DFT results

SrLaGaO₄ (strontium lanthanum gallate) (space group I4mm, No. 107) | PBEsol | hole effective mass (harmonic mean over directions) 2.261 mₑ
K₃Cl₂Br (space group P3̄m1, No. 164), +1% biaxial strain in the (0001) plane | LDA (VWN) | hole effective mass (harmonic mean over directions) 1.325 mₑ
Sb₂S₃ (antimony trisulfide), 2D form | PBE+D4 | hole effective mass (harmonic mean over directions) 2.794 mₑ
SnPtS₄ (space group P3m1, No. 156) | PBE+D3(BJ) | hole effective mass (harmonic mean over directions) 1.071 mₑ | arithmetic mean of the Voigt and Reuss shear moduli 26.83 GPa | VRH Young's modulus 66.86 GPa | elastic constant C11 157.5 GPa | elastic constant C12 46.13 GPa | elastic constant C13 18.06 GPa
PbCaZr₂O₆ (space group P4/mmm, No. 123) | r2SCAN (remark: doubtful) | hole effective mass (harmonic mean over directions) 0.536 mₑ
Sc2O2Se (space group I4/mmm) | PBE | hole effective mass (harmonic mean over directions) 0.490 mₑ
GeBi₂Te₄, 2D form | PBEsol | hole effective mass (harmonic mean over directions) 0.601 mₑ
ordered In₀.₅Ga₀.₅S (space group P6₃mc, No. 186) | r2SCAN+rVV10 | hole effective mass (harmonic mean over directions) 0.356 mₑ
ordered CdS₀.₈Se₀.₂ (space group R3m, No. 160) | PBE | hole effective mass (harmonic mean over directions) 0.321 mₑ
InCl₃ (indium(III) chloride), 2D form | PBEsol (remark: doubtful) | hole effective mass (harmonic mean over directions) 1.429 mₑ
GeSi₅ (space group P2/m, No. 10) | PBEsol | hole effective mass (harmonic mean over directions) 0.201 mₑ
HgSiO₃ (space group R32, No. 155) | r2SCAN | hole effective mass (harmonic mean over directions) 1.151 mₑ
Y4Sc2InGaN8 (space group Cm) | r2SCAN | hole effective mass (harmonic mean over directions) 0.630 mₑ
ordered Ge₁.₅Si₁.₅N₄ (space group C2, No. 5), -2.4% biaxial strain in the (010) plane | PBE (remark: doubtful) | hole effective mass (harmonic mean over directions) 1.401 mₑ
Ga₂AlBAs₄ (space group Pm, No. 6) | PBE | hole effective mass (harmonic mean over directions) 0.123 mₑ
Pb2BiTaO6 (space group R-3), +2% uniaxial strain along [11-20] | PBE (remark: doubtful) | hole effective mass (harmonic mean over directions) 0.503 mₑ